Q: What does r2SCAN give for VAlGa2Mg2S6Se2 [Cm, monoclinic]?
A: The effective mass of electrons is 0.84 mₑ.